uncovered (0001) face of ruthenium, O atom (bonded to C, and to Ru of the surface; one of 2 alike) of intact adsorbed Co(CO)3(NO), coverage 0.99 per nm² by PBEsol ΔSCF on r2SCAN+rVV10 geometries (remark: not checked against measurements; partly dissociated, with a bond stretched by over 18%) => ΔBE(O 1s) vs. O bonded to C in Co(CO)3(NO)(g) (adsorbate-free surface work function Φ added) -3.75 eV
wurtzite ZnO (P63mc), Si-on-Zn substitution adjacent to an Ag-on-Zn substitution (SiZn–AgZn), charge +1, atom: O with 1 Si at 1.66 Å and 3 Zn at 2.13 to 2.17 Å, 1.7 Å from the defect by r2SCAN ΔSCF (remark: such values missed their lab check) => O 1s BE shift vs. pristine crystal 1.71 eV, initial-state O 1s binding-energy shift with respect to the pristine crystal 1.35 eV, final-state contribution to the O 1s core-level shift relative to the perfect crystal 0.36 eV